Within r2SCAN meta-GGA, Al2 Co5 Ti3 (P4/mmm, No. 123) is found to have a lattice parameter a of 2.935 angstrom, a lattice constant c of 14.59 angstrom, a crystallographic density D_x of 6.505 g/cm^3, a mean nearest-neighbour distance of 2.527 angstrom and a min. internuclear distance of 2.517 angstrom.
Within r2SCAN meta-GGA, a silicon-for-antimony substitution (Si_Sb) in ordered AlSb0.75P0.25 (P-43m, No. 215) (4.17% Si doping) is found to have a lattice parameter a of 5.983 angstrom, an average distance from the impurity site to the 4 nearest atoms of 2.450 angstrom and an atomic volume change ΔΩ/Ω_0 of -0.751 %.